## CsKGe2As2 [P3m1]
PET-OMat-S+D3(BJ) (machine-learned potential) results
lowest optical phonon at the zone centre (negative if imaginary): 45.10 cm⁻¹

## hexagonal Zr6PdBi2 [P-62m, hexagonal]
PBEsol results
lowest optical phonon at the zone centre (negative if imaginary): 81.87 cm⁻¹

## FeRh2In [P4/mmm]
PBEsol results
lowest optical phonon at the zone centre (negative if imaginary): 135.2 cm⁻¹

## Pt2Al [P63/mmc]
PET-OMat-S (machine-learned potential) results
lowest optical phonon at the zone centre (negative if imaginary): 68.79 cm⁻¹